Simulation summary

When the Fm-3m Pt(111)/R-3c InF3(0001) interface is calculated with r2SCAN+rVV10 with HSE06 band edges (remark: this method failed a lab check: a barrier's change between two metals on one substrate), the n-type Schottky barrier is 1.71 eV and the p-type Schottky barrier is 4.73 eV.
We ran GGA-PBEsol on Ti3P (Cmcm) and found that its volume per atom is 15.0 Å³ per atom.